First-principles data

With r2SCAN, we obtain for ScNbMoGa [Cmm2] an electronic DOS in a window of about ±0.4 eV centered on the Fermi energy of 0.657 states/eV per atom and a highest Γ-point phonon frequency of the simulation cell of 270.9 cm-1.
With HSE06, we obtain for InNi₂Au [#22] an electronic DOS in a window of about ±0.4 eV centered on the Fermi energy of 0.387 states/eV per atom and a highest Γ-point phonon frequency of the simulation cell of 207.5 cm-1.